Within DFT-r2SCAN, Y3ZrIn4 (P4/mmm) is found to have a theoretical bandgap energy of 0.00 eV. Within DFT-r2SCAN, YAuGa$_4$ (Cmcm) is found to have a Ga 4p electron count per atom (filled states) of 2.1 and a centre of gravity of the occupied Ga 4p states with respect to the Fermi energy of -4.04 eV.